We ran PBE on cotunnite HfO2 (Pnma) (-2% biaxial strain in the (010) plane) and found that its lattice constant a is 5.442 Å, its lattice constant b is 3.392 Å, its lattice constant c is 6.374 Å, its density is 11.88 g/cm³, its mean distance to the nearest neighbour is 2.112 Å and its shortest distance from Hf to its first shell of neighbours is 2.112 Å. In the lab, unstrained HfO2 (phase not stated) shows a density of 10.108 g/cm³ (X-ray diffraction).

When HfN (F-43m) is calculated with PBEsol, the lattice constant a is 4.860 Å, the density is 11.14 g/cm³ and the mean distance to the nearest neighbour is 2.105 Å. When HfN (fcc, Fm-3m) is measured, the density is 13.84 g/cm³ (theoretical density).

When BaAl2SnO6 (R32) (at a pressure of 4.5 GPa) is calculated with PBE, the lattice constant a is 5.364 Å, the lattice constant c is 13.41 Å, the density is 6.052 g/cm³ and the mean distance to the nearest neighbour is 2.007 Å.

We ran PBE on Mo6C5 (C2/m) ((001)-plane biaxial strain: +1.6%) and found that its lattice constant a is 5.450 Å, its lattice constant b is 9.498 Å, its lattice constant c is 5.279 Å, its density is 8.239 g/cm³, its mean distance to the nearest neighbour is 2.069 Å and its shortest distance from C to its first shell of neighbours is 1.976 Å.

We ran PBEsol on Mo7CrN8 (P3m1) ((0001)-plane biaxial strain: +3.6%) and found that its lattice constant a is 5.856 Å, its lattice constant c is 5.434 Å, its density is 8.599 g/cm³, its mean distance to the nearest neighbour is 2.112 Å, its shortest distance from Cr to its first shell of neighbours is 2.052 Å and its longest distance from Cr to its first shell of neighbours is 2.195 Å.

When LiAlNb2O6 (Pmm2) is calculated with r²SCAN, the lattice constant a is 2.978 Å, the lattice constant b is 9.635 Å, the lattice constant c is 4.019 Å, the density is 4.546 g/cm³, the mean distance to the nearest neighbour is 1.848 Å and the shortest distance from Li to its first shell of neighbours is 2.152 Å.

When ordered GaP0.5As0.5 (Pm) is calculated with PBEsol, the lattice constant a is 6.792 Å, the lattice constant b is 3.923 Å, the lattice constant c is 9.609 Å, the density is 4.773 g/cm³, the mean distance to the nearest neighbour is 2.384 Å and the β of the conventional cell is 90.02 °.

When rock-salt SnTe (Fm-3m) is calculated with PBEsol, the lattice constant a is 6.290 Å, the density is 6.573 g/cm³ and the mean distance to the nearest neighbour is 3.145 Å. Measurements on it find a = 6.28 Å (cubic) and a density of 6.45 g/cm³ (cubic).

We ran PBE on K2TaNbO6 (P4mm) and found that its lattice constant a is 4.011 Å, its lattice constant c is 8.220 Å, its density is 5.625 g/cm³, its mean distance to the nearest neighbour is 2.119 Å, its shortest distance from Nb to its first shell of neighbours is 1.877 Å and its longest distance from Nb to its first shell of neighbours is 2.231 Å.

We ran r²SCAN on ordered In0.8Ga0.2Sb (Imm2) (-1.2% [001] uniaxial strain) and found that its lattice constant a is 4.598 Å, its lattice constant b is 22.98 Å, its lattice constant c is 6.391 Å, its density is 5.595 g/cm³, its mean distance to the nearest neighbour is 2.764 Å and its shortest distance from Ga to its first shell of neighbours is 2.663 Å.

We ran PBE+U on BaMn3Sn4O12 (Im-3) and found that its lattice constant a is 7.983 Å.

We ran PBEsol on GaAl2N3 (Cmc21) (-0.8% biaxial strain in the (001) plane) and found that its lattice constant a is 3.112 Å, its lattice constant b is 16.15 Å, its lattice constant c is 5.083 Å, its density is 4.310 g/cm³, its mean distance to the nearest neighbour is 1.889 Å and its shortest distance from Ga to its first shell of neighbours is 1.930 Å.